Computed values

Crystal & Case & Method & Remark & Shortest Cl–Cu interatomic distance [angstrom] & Average net Bader charge per Cl solute atom [e] & Voronoi volume averaged over the chlorine impurity atoms [Å3] \\
\hline
Cl-decorated asymmetric Σ75 (3 -4 0)/(2 -11 10) GB (52.2°) in fcc Cu & lowest arrangement found, 2.09 solute atoms per nm² & r2SCAN & the solute changed the boundary's structure & 2.30 & -0.60 & 15.4 \\